* hydroxylated m-HfO2(-111) slab with 2.3 singly coordinated and 2.3 bridge-bonded OH groups per nm² of surface, C atom (in C6H17HfN2; bonded to 3 H and C; one of 2 alike) of the adsorbed product of the step O-Hf(NEtMe)3* → O-HfH(NEtMe)2* + MeN=CHMe (earlier: Hf(NEtMe)4 binds at O-H and loses NEtMe as HNEtMe), 0.76 nm⁻² coverage: r²SCAN+rVV10 (remark: the product may have lower forms) bond length C-H 1.09 Å, bond length C-C 1.52 Å, height above the adsorbate-free surface's top heavy atom 3.2 Å